First-principles data

r2SCAN run on NaAgSc2S4 (sodium silver scandium sulfide) (space group R-3m, No. 166) finished: density = 3.66 g/cm³, energy above competing phases = 16 meV/atom
evGW0 from r2SCAN run on SrBr2 (strontium bromide) (space group Pmn2_1, No. 31) finished: least direct gap by evGW0 = 7.09 eV
PBEsol run on La2ThBe3Si3 (lanthanum thorium beryllium silicide) (space group P6_3/mcm, No. 193) finished: net magnetic moment = 0.00 μB/atom
PET-MAD, harmonic (on a structure that the potential relaxed and DFT didn't) run on AgTeS (space group P213) finished: lowest optical phonon at Γ (negative if imaginary) by a learned potential = 47 cm⁻¹, highest phonon at Γ without the LO shift by a learned potential = 351 cm⁻¹, lowest phonon among the waves that double the cell (negative if imaginary) by a learned potential = 34 cm⁻¹, most imaginary phonon (negative, or 0 if there is none) by a learned potential = 0 cm⁻¹, top of the phonon spectrum by a learned potential = 351 cm⁻¹, mean phonon frequency by a learned potential = 131 cm⁻¹